Computed values

Q: What does SOGGA give for HfZrC$_2$ [No. 164]?
A: The computed bandgap energy is 0.00 eV.

Task: estimate the PBEsol result for Zn2AgGaSe4 [Amm2].
Answer: computed bandgap energy 0.00 eV